* zincblende zinc selenide (#216), complex formed by a Li-for-Zn substitution and an Al-for-Zn substitution, q = 0, point group Cs: r2SCAN average distance between the defect Li and its 4 neighbouring Se atoms in a supercell of 64 lattice sites sampled at a single k-point 2.478 Å, average distance between the defect Al and its 4 neighbouring Se atoms in a supercell of 64 lattice sites sampled at a single k-point 2.409 Å, net integrated spin magnetization 0 μ_B